DFT results

[r2SCAN+rVV10] charge-compensated Tm-doped tetragonal Hf0.5Zr0.5O2 (P42/nmc) with Tm on 18.8% of cation sites and vacancies on 4.69% of O sites, no applied stress, one SQS realization with cell contents Hf13Zr13Tm6O61 (remark: this method missed its lab check; nearer to cubic than to tetragonal): mean static k value at fixed strain = 32.8, lowest principal static κ at fixed strain = 27.6, middle principal static relative permittivity at fixed strain = 31.8, largest principal static dielectric constant at fixed strain = 38.9
[CCSD(T)//ωB97X-D3(BJ)] gaseous TeBr4, name: tellurium tetrabromide (remark: not checked against measurements): vertical ionization potential = 9.48 eV, AIE = 9.23 eV, vertical electron affinity (VEA) = 2.03 eV, adiabatic electron affinity EA_ad = 3.45 eV, VDE (anion) = 4.21 eV
[r²SCAN] a-InGaZnO (In:Ga:Zn = 1:3:6), H atom (neighbours Zn at 1.62 Å (which has 3 O), Zn at 1.89 Å (4 O); nearest O at 2.65 and 2.88 Å) at an O vacancy holding one H (charge 0; as H on metal; the missing O was bonded to 2 Ga and 2 Zn; nearest metals Zn at 1.8 Å, Zn at 2.2 Å, Ga at 2.7 Å, Ga at 3.1 Å and Ga at 3.4 Å) (remark: not checked against measurements; a learned potential made the glass; this form is never the stable one in HSE06): isotropic hyperfine coupling a_iso(¹H) = 5 MHz, ¹H hyperfine interaction along the principal axis of weakest coupling = 4.2 MHz, intermediate-magnitude principal value of the ¹H hyperfine tensor = 4.4 MHz, ¹H A-tensor principal value (largest by absolute value) = 6.3 MHz
[r²SCAN] a-InGaZnO (In:Ga:Zn = 1:1:2), O atom (bonded to 3 In and 1 Zn; 3.89 Å from the defect) at interstitial H (charge -1; as a hydroxyl; nearest metals Zn at 2.3 Å, Zn at 2.4 Å, In at 2.5 Å, Zn at 2.8 Å and Zn at 3.1 Å) (remark: such values missed their lab check; a learned potential made the glass; metals trap two of the electrons, and in HSE06 such forms are almost never as stable as charge +1): ¹⁷O QCC (C_Q) = -2.83 MHz, quadrupole asymmetry parameter η = 0.36